DFT results

Compound; Symmetry; System; Theory; Result
TaS2 (tantalum disulfide); -; isolated sheet; PBE; DOS near E_F (about ±0.2 eV) 0.760 states/eV per atom
Ag2ReCl6; R-3, No. 148; -; rev-vdW-DF2; maximum spin magnetic moment on a single atom 2.260 Bohr magnetons
Co2LaGe2; I4/mmm, No. 139; -; PBE; "DOS near E_F (about ±0.2 eV) 0.927 states/eV per atom; ħω_p (directional average) 3.671 eV; intraband plasma frequency ω_p (E ∥ ab) 2.934 eV; ω_p ∥ c 4.817 eV; product of resistivity and electron mean free path, averaged over directions 14.01 10⁻¹⁶ Ω m²; ρλ figure of merit for basal-plane transport 18.84 10⁻¹⁶ Ω m²"
ordered Cd0.5Zn0.5Te; P-4m2, No. 115; -3% biaxial strain in (001), no Poisson relaxation; PBE; "hole effective mass (harmonic mean over directions) 0.170 m₀; strain energy E_s 17.81 meV per atom; mean in-plane normal stress in the tension-positive convention -2.938 GPa"